First-principles data

V5C2 (space group C2/m), (111) surface by r2SCAN meta-GGA → vacuum work function 3.5 eV
ErNiAl4(021) surface (space group Cmcm), spin polarization neglected by r2SCAN meta-GGA → vacuum work function 3.7 eV
NdAg8Zn4(110) surface (space group I4/mmm) by r2SCAN meta-GGA → vacuum work function 3.8 eV
HgIn4Te3 (space group P2/c), (121) surface by r²SCAN+rVV10 → vacuum work function 4.3 eV